DFT results

HSE06 run on ferroelectric orthorhombic HfO2, fluorine–lanthanum defect pair (F_O–La_Hf), charge -1, spin 1/2, on the O site with 3 Hf at a mean 2.10 Å, about C1 symmetry (remark: this charge is never the stable one; the electron may be partly the host's own) finished: net spin on all the F atoms = 0.01 electrons, net spin on all the Hf atoms = 0.62 electrons, net spin on all the La atoms = 0.00 electrons, net spin on all the O atoms = 0.36 electrons